First-principles data

SrMoNiP2 [I-4m2, tetragonal], neutral carbon interstitial, 25 atoms per supercell, pure elements as reference by optB88-vdW (remark: doubtful: it includes the strain energy of another functional's geometry) → formation energy E_f 1.03 eV
HfPt2Au [P4/mmm, tetragonal], (110) slab, t_film = 4.9 Å by r2SCAN+SOC → specific surface energy 1.38 J m⁻²
Ti5V3C2N2 [Cm, monoclinic] by DFT-r2SCAN → a 6.938 angstrom, length of lattice vector b 6.841 angstrom, length of lattice vector c 6.021 angstrom
Sn3GeSi6 [Cm, monoclinic], silicon-site phosphorus (site 3 of 6), on 1 of 18 sublattice sites by PBE0 (remark: doubtful) → total spin moment ms of the cell 0.500 μB, largest atomic spin magnetic moment 0.036 μB
K4AgCl5 [I4], (100) surface, 4.8 Å film by DFT-HSE06 → calculated E_gap 4.27 eV
ScHf3C2S2 [P3m1, trigonal] by DFT-PBEsol (remark: without LO-TO splitting) → maximum zone-center phonon frequency (no LO-TO splitting) 600 cm^-1
Sr3CaFe4O12 [P4/mmm, tetragonal] by HISS → largest atomic spin magnetic moment 3.729 μB
Ti2Rh [Cmcm, orthorhombic] by DFT-r2SCAN → density of states within about 0.2 eV of the Fermi energy 0.832 states/eV per atom